Simulation summary

Calculations on V_O near the interfaces of a HfO₂/SiO₂ bilayer on Si(001) (0.1 Å into the amorphous HfO2 from interface 2, the first interface of SiO2 with HfO2, at a site bonded to 2 Hf + 1 Si) with hybrid DFT (HSE06) (remark: one site in one model; the defect moves or rebonds away from this site) yield a net spin moment of the cell at charge +1 of 1 μ_B, a shortest Si-Hf distance across the vacancy in charge state +1 of 3.37 Å and a largest atomic Hirshfeld spin population, on Hf, charge state +1 of 0.40 μ_B.
Calculations on 4% biaxially tensile-strained free-standing ML 2H-WS₂ containing one Cl_S defect with hybrid DFT (HSE06) (remark: a carrier spreads over the cell; such sites, shapes and spins missed their lab check) yield a net spin magnetic moment (q = 0) of 1 μ_B, a nearest-neighbour Cl–W distance in charge state 0 of 2.50 Å and a Bader charge of Cl for the defect in charge state 0 of -0.55 e.
With hybrid DFT (HSE06), we obtain for an O vacancy with added SH near the interface of amorphous SiO2 on amorphous InGaZnO4 (model 2) (1.2 Å into the amorphous InGaZnO4 from interface 1) (remark: one site in one model; the passivant doesn't stay bonded at the defect) a net spin moment of the cell at charge +1 of 0.00 μ_B.
Calculations on Si dangling-bond defect of the Si_2O≡Si type near the interface of SiO₂ on Si(001) (at a depth of 1.3 Å in the Si from interface 1) with hybrid DFT (HSE06) (remark: one site in one model) yield a net spin moment of the cell at charge 0 of 1 μ_B, a distance from the Si atom to its nearest bonded neighbor, O, in the 0 charge state of 1.639 Å, an intrinsic atomic orbital (IAO) partial charge of Si in charge state 0 of 0.54 e and a largest atomic Hirshfeld spin population, on Si, charge state 0 of 0.58 μ_B.
Calculations on Ga on In's site in free-standing monolayer InSe with hybrid DFT (HSE06) (remark: such sites, shapes and spins missed their lab check) yield a net spin magnetic moment (q = +2) of 0.0 μ_B, a nearest-neighbour Ga–Se distance in charge state +2 of 2.34 Å, a Bader charge of Ga for the defect in charge state +2 of 1.07 e, a net spin magnetic moment (q = +1) of 1 μ_B, a nearest-neighbour Ga–Se distance in charge state +1 of 2.44 Å and a Bader charge of Ga for the defect in charge state +1 of 0.80 e.
Calculations on V_O with added N near the a-Al₂O₃/a-InGaZnO₄ interface (at a depth of 6.4 Å in amorphous InGaZnO₄ from interface 1) with hybrid DFT (HSE06) (remark: one site in one model) yield a net spin moment of the cell at charge -1 of 0.00 μ_B, a distance from the N atom to its nearest bonded neighbor, Ga, in the -1 charge state of 1.912 Å and an intrinsic atomic orbital (IAO) partial charge of N in charge state -1 of -1.12 e.
Calculations on a-ZrO₂/a-Al₂O₃ interface with a nearby oxygen vacancy (within a-ZrO₂, 1.8 Å beyond interface 1, first shell of 4 Zr) with hybrid DFT (HSE06) (remark: one site in one model) yield a net spin moment of the cell at charge +2 of 0.00 μ_B and a shortest Zr-Zr distance across the vacancy in charge state +2 of 3.27 Å.
Calculations on Nb-for-B substitution in a suspended h-BN monolayer with hybrid DFT (HSE06) (remark: such sites, shapes and spins missed their lab check) yield a net spin magnetic moment (q = +2) of 0.0 μ_B, a nearest-neighbour Nb–N distance in charge state +2 of 1.84 Å, a Bader charge of Nb for the defect in charge state +2 of 2.31 e, a net spin magnetic moment (q = +1) of 1 μ_B, a nearest-neighbour Nb–N distance in charge state +1 of 1.88 Å and a Bader charge of Nb for the defect in charge state +1 of 2.00 e.
With hybrid DFT (HSE06), we obtain for an O vacancy near the interface of orthorhombic Hf₀.₅Zr₀.₅O₂(100) on amorphous SiO₂ (4.5 Å into orthorhombic Hf₀.₅Zr₀.₅O₂ from interface 2, site bonded to 1 Hf + 2 Zr) (remark: one site in one model) a net spin moment of the cell at charge -1 of 1 μ_B, a shortest Hf-Zr distance across the vacancy in charge state -1 of 3.40 Å and a largest atomic Hirshfeld spin population, on Zr, charge state -1 of 0.38 μ_B.
With hybrid DFT (HSE06), we obtain for an N vacancy near the interface of Si3N4 on Si(111) (4.2 Å into the amorphous Si3N4 from interface 2, at a site bonded to 3 Si) (remark: one site in one model) a net spin moment of the cell at charge 0 of 1 μ_B, a shortest Si-Si distance across the vacancy in charge state 0 of 2.46 Å and a largest atomic Hirshfeld spin population, on Si, charge state 0 of 0.49 μ_B.
Calculations on one Se atom on substrate-free graphene with a hexagonal six-vacancy cluster and N_C substitutions at its 6 rim sites (atom at the site where it lands) with HSE06-D3(BJ) on r²SCAN+rVV10 geometries yield a M_tot (spin) of 1 μ_B.
Calculations on a-HfO₂/a-InGaZn₄O₇ interface with a nearby oxygen vacancy (at a depth of 5.5 Å in amorphous InGaZn₄O₇ from interface 1, with 1 In and 3 Zn nearest neighbors) with hybrid DFT (HSE06) (remark: one site in one model) yield a net spin moment of the cell at charge 0 of 0.00 μ_B and a shortest Zn-Zn distance across the vacancy in charge state 0 of 2.79 Å.
Calculations on a single S atom on a freestanding h-BN monolayer with one N vacancy (the relaxed defect's two sides differ, and one is called the upper, where it lands from below) with RPBE-D3(0) on r²SCAN+rVV10 geometries yield a M_tot (spin) of 1 μ_B.
Calculations on a Se vacancy with added O near the interface of amorphous HfO2 on monolayer WSe2 (1.6 Å into the monolayer WSe2 from interface 1) with HSE06+D3(BJ) (remark: one site in one model) yield a net spin moment of the cell at charge 0 of 0.00 μ_B, a distance from the O atom to its nearest bonded neighbor, W, in the 0 charge state of 2.066 Å and an intrinsic atomic orbital (IAO) partial charge of O in charge state 0 of -0.71 e.
Calculations on Au_Se in free-standing monolayer 2H-MoSe₂ with hybrid DFT (HSE06) (remark: such sites, shapes and spins missed their lab check) yield a net spin magnetic moment (q = +1) of 0.0 μ_B, a nearest-neighbour Au–Mo distance in charge state +1 of 2.74 Å, a Bader charge of Au for the defect in charge state +1 of -0.23 e, a net spin magnetic moment (q = 0) of 1 μ_B, a nearest-neighbour Au–Mo distance in charge state 0 of 2.72 Å and a Bader charge of Au for the defect in charge state 0 of -0.27 e.
Calculations on free-standing 1T-HfS₂ monolayer with Si at the Hf site with hybrid DFT (HSE06) (remark: such sites, shapes and spins missed their lab check) yield a net spin magnetic moment (q = 0) of 0.0 μ_B, a nearest-neighbour Si–S distance in charge state 0 of 2.34 Å, a Bader charge of Si for the defect in charge state 0 of 2.48 e, a net spin magnetic moment (q = -1) of 1 μ_B, a nearest-neighbour Si–S distance in charge state -1 of 2.37 Å and a Bader charge of Si for the defect in charge state -1 of 2.16 e.
Calculations on V_O with added H near the a-Al₂O₃/a-SiO₂ interface (at a depth of 1.2 Å in amorphous Al₂O₃ from interface 1) with hybrid DFT (HSE06) (remark: one site in one model) yield a net spin moment of the cell at charge 0 of 1 μ_B, a distance from the H atom to its nearest bonded neighbor, Al, in the 0 charge state of 1.73 Å, an intrinsic atomic orbital (IAO) partial charge of H in charge state 0 of -0.25 e and a largest atomic Hirshfeld spin population, on Al, charge state 0 of 0.26 μ_B.
Calculations on an O vacancy near the interface of SiO2 on the polar faces of 4H-SiC (4.0 Å into the amorphous SiO2 from interface 1, the Si face, (0001), of 4H-SiC against SiO2, at a site bonded to 2 Si) with hybrid DFT (HSE06) (remark: one site in one model) yield a net spin moment of the cell at charge +2 of 0.00 μ_B and a shortest Si-Si distance across the vacancy in charge state +2 of 4.79 Å.
With hybrid DFT (HSE06), we obtain for V_O with added S near the a-HfO₂/a-InGa₃Zn₂O₈ interface (at a depth of 0.2 Å in amorphous HfO₂ from interface 1) (remark: one site in one model) a net spin moment of the cell at charge +2 of 0.00 μ_B, a distance from the S atom to its nearest bonded neighbor, O, in the +2 charge state of 1.66 Å and an intrinsic atomic orbital (IAO) partial charge of S in charge state +2 of 0.08 e.
With hybrid DFT (HSE06), we obtain for Si on Mo's site in free-standing monolayer 2H-MoTe2 (remark: the spin is unsure; such sites, shapes and spins missed their lab check) a net spin magnetic moment (q = +2) of 2 μ_B and a net spin magnetic moment (q = +1) of 3 μ_B.
With hybrid DFT (HSE06), we obtain for a threefold-coordinated N with a dangling bond (bonded to three Al) near the Al₂O₃/Al₀.₂₅Ga₀.₇₅N(0001) interface (in the Al₀.₂₅Ga₀.₇₅N, 1.3 Å away from interface 2 with Al₂O₃, nitrogen face (0001̄)) (remark: one site in one model) a net spin moment of the cell at charge -1 of 0.00 μ_B, a distance from the N atom to its nearest bonded neighbor, Al, in the -1 charge state of 1.812 Å and an intrinsic atomic orbital (IAO) partial charge of N in charge state -1 of -1.12 e.
With hybrid DFT (HSE06), we obtain for 2% biaxially tensile-strained free-standing ML 2H-WSe₂ containing one Ta_W defect (remark: the spin is unsure; such sites, shapes and spins missed their lab check) a net spin magnetic moment (q = +1) of 2 μ_B.
With hybrid DFT (HSE06), we obtain for Ni_Mo in free-standing monolayer 2H-MoS₂ (remark: the spin is unsure; such sites, shapes and spins missed their lab check) a net spin magnetic moment (q = +1) of 1 μ_B and a net spin magnetic moment (q = -2) of 4 μ_B.
With r²SCAN+rVV10, we obtain for Ar/1H-WS₂ (one Ar atom, free-standing monolayer, one top-side V_S) (in its physisorption well on the upper side) a M_tot (spin) of 0.00 μ_B.
With hybrid DFT (HSE06), we obtain for a-Al₂O₃/a-In₃GaZn₂O₈ interface with a nearby oxygen vacancy (within a-Al₂O₃, 3.2 Å beyond interface 1, first shell of 3 Al) (remark: one site in one model) a net spin moment of the cell at charge +1 of 1 μ_B, a shortest Al-Al distance across the vacancy in charge state +1 of 3.12 Å and a largest atomic Hirshfeld spin population, on Al, charge state +1 of 0.37 μ_B.
Calculations on single S adatom on a freestanding 1T-SnS₂ monolayer with hybrid DFT (HSE06) (remark: such sites, shapes and spins missed their lab check) yield a net spin magnetic moment (q = +2) of 0.0 μ_B, a net spin magnetic moment (q = +1) of 1 μ_B and a net spin magnetic moment (q = 0) of 0.0 μ_B.
With hybrid DFT (HSE06), we obtain for O vacancy with 2 added H atoms near the amorphous HfO₂/amorphous In₃GaZn₂O₈ interface (at a depth of 0.5 Å in amorphous In₃GaZn₂O₈ from interface 2) (remark: one site in one model) a net spin moment of the cell at charge 0 of 0.00 μ_B.
With HSE06+D3(BJ), we obtain for an O vacancy near the interface of amorphous HfO₂ on one-layer WS₂ (within a-HfO₂, 4.2 Å beyond interface 1, first shell of 3 Hf) (remark: one site in one model) a net spin moment of the cell at charge +1 of 1 μ_B, a shortest Hf-Hf distance across the vacancy in charge state +1 of 3.43 Å and a largest atomic Hirshfeld spin population, on Hf, charge state +1 of 0.30 μ_B.
Calculations on a Ge dangling bond (backed by three O) with added F near the interface of nitrided GeO2 on Ge(001) (at a depth of 5.1 Å in amorphous GeO₂ from interface 1) with hybrid DFT (HSE06) (remark: one site in one model) yield a net spin moment of the cell at charge 0 of 0.00 μ_B, a distance from the F atom to its nearest bonded neighbor, Ge, in the 0 charge state of 1.713 Å and an intrinsic atomic orbital (IAO) partial charge of F in charge state 0 of -0.52 e.
With hybrid DFT (HSE06), we obtain for a two-Si-backed N dangling-bond trap near Si₃N₄ on polar-face Al₀.₂₅Ga₀.₇₅N (interface 2, Al₀.₂₅Ga₀.₇₅N (0001̄) (N face)/amorphous Si₃N₄, d = 3.4 Å into the Si₃N₄) (remark: one site in one model; the defect moves or rebonds away from this site) a net spin moment of the cell at charge +1 of 0.00 μ_B, a shortest bond length of the N atom, to N, charge state +1 of 1.527 Å and an intrinsic atomic orbital (IAO) partial charge of N in charge state +1 of -0.70 e.
With hybrid DFT (HSE06), we obtain for substitutional Re on the W site of freestanding single-layer Janus WSSe (2H phase) (remark: such sites, shapes and spins missed their lab check) a net spin magnetic moment (q = -1) of 0.0 μ_B, a nearest-neighbour Re–S distance in charge state -1 of 2.33 Å and a Bader charge of Re for the defect in charge state -1 of 0.80 e.
With hybrid DFT (HSE06), we obtain for an O vacancy with added 2 H near the interface of amorphous HfO2 on amorphous In2O3 (5.4 Å into the amorphous HfO2 from interface 1) (remark: one site in one model) a net spin moment of the cell at charge +2 of 0.00 μ_B.